Calculated properties

r²SCAN on HSE06 geometries run on α-GaN, indium substitutional on gallium neighboring a vacancy on the gallium sublattice, charge -1, spin 1, about Cs symmetry, nucleus: Ga with 4 N at 1.87 to 1.97 Å, 3.86 Å from the atom with the most spin (remark: the isotropic part lacks core polarization; in a test radical the isotropic part was over 25% off the all-electron value) finished: isotropic ⁶⁹Ga hyperfine coupling a = -7.72 MHz, axial ⁶⁹Ga hyperfine coupling b (A∥ = a + 2b) = 0.17 MHz